{"compound": "Mo2VReS8", "space_group": "Imm2, #44", "system": "-1.2% biaxial strain in the (010) plane", "method": "PET-OMat-S+D3(BJ) (machine-learned potential)", "cell volume per atom [Å3/atom]": 17}
{"compound": "Mg2Zn4Se5Te", "space_group": "Cm, #8", "system": "+2% biaxial strain in the (100) plane", "method": "GLLB-SC", "calculated minimum direct energy gap [eV]": 1.944}
{"compound": "BaAg2SnSe4", "space_group": "P-42c, #112", "method": "MS1", "remark": "doubtful: it includes the strain energy of another functional's geometry", "total energy with respect to the I-42m-ordered phase [meV atom⁻¹]": 131.6}
{"compound": "Zr3GeO", "space_group": "Cmcm, #63", "method": "DFT-PBEsol", "calculated band gap E_g [eV]": 0.0}